First-principles data

## MgSc2O (space group R-3m), interstitial Si atom
DFT (r2SCAN) results
Si binding energy (one added atom): -0.29 eV
relaxation volume of one Si interstitial: 12.8 Å³
Si-induced change in net cell magnetic moment (one atom added): 0.00 Bohr magnetons

## Al5Pd6 (space group Immm), interstitial Si atom
DFT (r2SCAN) results
remark: sensitive to the k-mesh
Si binding energy (one added atom): 0.35 eV